Simulation summary

[HSE] Sb2SeSI2 (space group No. 26) (remark: doubtful: it includes the strain energy of another functional's geometry): mixing enthalpy with respect to Pnma SbSeI and Pnma SbSI = 3.160 meV per atom
[LDA] Sb4Se3SI4 (space group No. 6) (remark: doubtful: it includes the strain energy of another functional's geometry): mixing enthalpy with respect to Pnma SbSeI and Pnma SbSI = 1.809 meV per atom
[LDA] Sb4SeS3I4 (space group No. 6) (remark: doubtful: it includes the strain energy of another functional's geometry): mixing enthalpy with respect to Pnma SbSeI and Pnma SbSI = 1.960 meV per atom